Simulation summary

| Formula | Space group | Case | Functional | Remark | Net spin on the atom (in its Voronoi cell) [electrons] |
|---|---|---|---|---|---|
| diamond cubic silicon | - | interstitial Pt atom, charge +1, spin 1/2, about C2h symmetry, nucleus: Si with 4 Si at 2.32 to 2.60 Å and 1 Pt at 2.41 Å, 2.6 Å from the atom with the most spin, mean of 4 alike | r2SCAN on HSE06 geometries | probably depends on the cell's size | 0.020 |
| 4H-silicon carbide | P6$_3$mc | As replacing Si adjacent to a Si vacancy, 4H polytype, charge -1, spin 1, on the quasi-cubic site of Si and the quasi-cubic site of Si, about C1 symmetry, nucleus: Si with 4 C at 1.83 to 1.90 Å, 1.83 Å from the atom with the most spin, the higher in isotropic coupling's size of 2 such | r2SCAN on HSE06 geometries | - | 0.003 |